Formula, Space group, Method, Result
Ca6IrAu2, P21/c, r2SCAN, ρ × λ (worst axis) 57.1 ×10⁻¹⁶ Ω m²
Ra2MgBr6, P21/c, r2SCAN+rVV10, average Ra Bader charge 1.61 e; average Mg Bader charge 1.71 e; average Br Bader charge -0.82 e